Relaxed structures from a DFT study of Nb on Hf's site next to Y on Hf's site in HfO2 (P21/c)

They can include metastable forms, forms that only their symmetry keeps from distorting, and reference structures, such as a clean host or a free molecule. Many lattices were held, and may come from another functional. Learned potentials proposed many of the starting structures, and made any amorphous part.

A supercell with the defect (46 Hf, 1 Nb, 96 O and 1 Y atoms, charge +1, net moment 1 μB), relaxed in HSE06:
144
Lattice="-4.2489 10.3633 -5.2169 4.2489 10.3633 5.2169 11.0918 -5.1816 -5.2374" pbc="T T T"
Y 7.745 5.326 -8.977
O 6.161 6.572 -7.862
O 6.595 3.803 -7.698
O 6.651 9.07 -7.73
O 8.49 0.9 -7.053
O 8.477 11.196 -7.053
O 3.351 6.048 -7.036
O 8.592 6.12 -6.916
Hf 5.07 4.968 -6.752
Hf 5.055 10.164 -6.765
Hf 7.285 2.374 -6.318
Hf 2.191 7.558 -6.322
Hf 7.198 7.635 -6.269
O 9.025 8.571 -6.109
O 9.02 -1.703 -6.025
O 3.896 3.465 -6.021
O 8.989 3.555 -6.024
O 3.913 8.639 -6.031
O -1.22 8.652 -6.014
O 10.862 -3.877 -5.4
O 5.737 1.257 -5.352
O 0.636 6.43 -5.351
O 10.886 6.413 -5.355
O 10.842 11.584 -5.353
O 10.849 1.26 -5.348
O 5.708 6.434 -5.305
O 5.725 11.615 -5.347
O 0.598 11.652 -5.329
O 6.207 3.929 -5.099
O 1.104 9.122 -5.125
O 6.207 9.107 -5.118
O 8.053 1.724 -4.442
O 2.917 6.911 -4.41
O 8.017 6.915 -4.425
O 2.933 12.08 -4.437
O 8.032 12.074 -4.446
O -2.053 12.205 -4.377
Hf 9.758 7.964 -4.16
Hf 4.65 13.171 -4.15
Hf 9.737 13.157 -4.161
Hf 9.769 -2.381 -4.144
Hf 4.642 2.806 -4.144
Hf 9.75 2.823 -4.145
Hf -0.445 7.967 -4.149
Hf 4.623 7.986 -4.127
Nb -0.481 13.21 -4.131
Hf 6.867 0.216 -3.717
Hf 11.96 0.23 -3.724
Hf 1.76 5.387 -3.705
Hf 6.858 5.399 -3.689
Hf 11.995 5.399 -3.704
Hf 1.76 10.588 -3.72
Hf 6.865 10.584 -3.698
Hf 11.984 10.577 -3.715
Hf 6.871 15.761 -3.712
O 8.591 9.486 -3.458
O 8.588 -0.867 -3.428
O 3.472 4.299 -3.401
O 8.575 4.312 -3.413
O 3.48 9.517 -3.432
O 3.469 14.666 -3.419
O 8.59 14.683 -3.434
O -1.503 9.453 -3.342
O 0.16 11.749 -2.772
O 5.301 1.336 -2.733
O 10.418 1.347 -2.748
O 0.205 6.509 -2.725
O 5.291 6.52 -2.711
O 10.413 6.515 -2.75
O 5.3 11.7 -2.732
O 10.418 11.678 -2.749
O 5.301 16.882 -2.741
O 5.787 -1.331 -2.513
O 0.676 3.843 -2.493
O 5.781 3.854 -2.481
O 10.886 3.85 -2.522
O 0.778 9.016 -2.482
O 5.776 9.031 -2.509
O 10.899 9.021 -2.524
O 0.643 14.189 -2.524
O 5.784 14.21 -2.512
O 2.486 0.87 -1.784
O 7.603 0.881 -1.83
O 2.504 6.019 -1.804
O 7.609 6.058 -1.812
O 12.729 6.058 -1.835
O 2.468 11.226 -1.817
O 7.618 11.235 -1.834
O 2.496 16.402 -1.816
Hf 9.335 10.144 -1.556
Hf 4.21 -0.212 -1.532
Hf -0.904 4.971 -1.527
Hf 4.232 4.978 -1.53
Hf 9.325 4.97 -1.537
Hf -0.757 10.07 -1.509
Hf 4.212 10.153 -1.536
Hf -0.887 15.331 -1.519
Hf 4.225 15.328 -1.539
Hf 1.321 2.394 -1.102
Hf 6.433 2.373 -1.094
Hf 11.544 2.372 -1.109
Hf 1.362 7.526 -1.082
Hf 6.442 7.567 -1.089
Hf 11.559 7.562 -1.1
Hf 1.337 12.746 -1.079
Hf 6.438 12.736 -1.094
Hf 1.317 17.917 -1.088
O 3.089 3.443 -0.772
O 8.137 3.474 -0.807
O 13.223 3.468 -0.835
O 3.069 8.623 -0.809
O 8.158 8.649 -0.819
O 3.04 13.829 -0.808
O 4.889 6.426 -0.108
O 9.995 6.442 -0.132
O 4.867 11.619 -0.129
O 0.169 19.384 0.027
O 0.259 3.93 0.121
O 10.457 3.921 0.092
O 0.262 9.075 0.113
O 5.359 9.111 0.101
O 10.468 9.111 0.09
O 0.222 14.275 0.098
O 5.35 14.283 0.105
O 5.306 3.898 0.151
O 2.087 6.878 0.803
O 7.184 6.911 0.798
O 12.308 6.899 0.784
O 2.075 12.086 0.799
O 7.179 12.078 0.791
O 2.065 17.262 0.791
Hf 3.8 7.987 1.079
Hf 8.903 7.996 1.069
Hf 3.788 13.166 1.078
Hf 6.023 5.409 1.527
Hf 6.005 10.575 1.516
O 2.665 4.29 1.744
O 2.613 9.485 1.8
O 7.726 9.498 1.807
O 2.613 14.672 1.81
O 4.433 6.5 2.5
O 4.449 11.697 2.476
O 4.926 9.022 2.694
Hf 3.351 10.139 3.679
